| Crystal | Symmetry | Method | DOS within ~0.2 eV of EF [states/eV per atom] |
|---|---|---|---|
| PtLaP | P6_3/mmc | LDA+SOC | 0.424 |